With PBE0-D3(BJ), we obtain for gaseous [InMe2(NEtMe)]2 a d_In-C (central atom-ligand bond) of 2.162 Å, a d_In-N (central atom-ligand bond) of 2.245 Å, an IAO atomic charge at the In center of 0.93 e, a QTAIM atomic charge q(In) at the central atom of 1.38 e and a r(M···M) between the two central atoms of 3.260 Å.
Calculations on gaseous InMe2(GeH3)⁻ (doublet, anion of: (germyl)dimethylindium) with ωB97X-D3(BJ) yield a center–ligand internuclear distance R(In–C) of 2.218 Å, a distance between the indium and germanium atoms of 2.640 Å, a ∠C–In–C of 109 degrees and an angle C-In-Ge of 108 degrees.
With ωB97X-D3(BJ), we obtain for the gas-phase ligand-exchange reaction In(CH3)3 + SiH2I2 → In(CH3)2I + SiH2ICH3 an internuclear separation of the reacting In–C bond in the first reactant of 2.15 Å, a Mayer bond order of the first reactant's reacting indium–carbon bond of 1.03, an atomic charge of In in the first reactant from Hirshfeld population analysis of 0.60 e, a length of the silicon–iodine bond that reacts in the second reactant of 2.41 Å, a Mayer bond order of the second reactant's reacting silicon–iodine bond of 1.18 and a Hirshfeld charge on Si in the second reactant of 0.24 e.
Calculations on gaseous InMe3(thf) (thf: tetrahydrofuran) with PBE0-D3(BJ) yield a d_In-C (central atom-ligand bond) of 2.171 Å, a d_In-O (central atom-ligand bond) of 2.424 Å, an IAO atomic charge at the In center of 0.95 e and a QTAIM atomic charge q(In) at the central atom of 1.30 e.
With ωB97X-D3(BJ), we obtain for the gas-phase ligand-exchange reaction In(CH3)3 + Al(C2H5)3 → In(C2H5)(CH3)2 + Al(C2H5)2(CH3) an internuclear separation of the reacting In–C bond in the first reactant of 2.15 Å, a Mayer bond order of the first reactant's reacting indium–carbon bond of 1.03, an atomic charge of In in the first reactant from Hirshfeld population analysis of 0.60 e, a length of the aluminum–carbon bond that reacts in the second reactant of 1.96 Å, a Mayer bond order of the second reactant's reacting aluminum–carbon bond of 1.03 and a Hirshfeld charge on Al in the second reactant of 0.57 e.
Calculations on gaseous InMe3(NCMe)⁻ (doublet, anion of: (acetonitrile)trimethylindium) with ωB97X-D3(BJ) yield a center–ligand internuclear distance R(In–C) of 2.200 Å, a distance between the indium and nitrogen atoms of 2.199 Å, a minimum bond angle θ(C–In–C) of 114 degrees, a maximum C-In-C angle of 115 degrees, a smallest ∠(C–In–N) of 104 degrees and a ∠(C–In–N)_max of 105 degrees.
Calculations on gaseous InEt with PBE0-D3(BJ) yield a d_In-C (central atom-ligand bond) of 2.249 Å, an IAO atomic charge at the In center of 0.39 e and a QTAIM atomic charge q(In) at the central atom of 0.50 e.
Calculations on gaseous InMe(OAc) (name: (acetato)(methyl)indium) with ωB97X-D3(BJ) yield a center–ligand internuclear distance R(In–C) of 2.182 Å, a center–ligand internuclear distance R(In–O) of 2.254 Å, an angle C-In-O of 107 degrees and a ∠O–In–O of 58 degrees.
Calculations on gaseous In(iBu)Cl2 with PBE0-D3(BJ) yield a d_In-C (central atom-ligand bond) of 2.149 Å, a d_In-Cl (central atom-ligand bond) of 2.332 Å, an IAO atomic charge at the In center of 0.95 e and a QTAIM atomic charge q(In) at the central atom of 1.43 e.
Calculations on gaseous InMe(OMe)2 with PBE0-D3(BJ) yield a d_In-C (central atom-ligand bond) of 2.123 Å, a d_In-O (central atom-ligand bond) of 1.989 Å, an IAO atomic charge at the In center of 1.24 e and a QTAIM atomic charge q(In) at the central atom of 1.60 e.
Calculations on gaseous In(iPr)3 (name: triisopropylindium) with ωB97X-D3(BJ) yield a center–ligand internuclear distance R(In–C) of 2.170 Å, a minimum bond angle θ(C–In–C) of 119 degrees and a maximum C-In-C angle of 121 degrees.
With PBE0-D3(BJ), we obtain for gaseous InMe2F a d_In-C (central atom-ligand bond) of 2.132 Å, a d_In-F (central atom-ligand bond) of 1.982 Å, an IAO atomic charge at the In center of 1.22 e and a QTAIM atomic charge q(In) at the central atom of 1.43 e.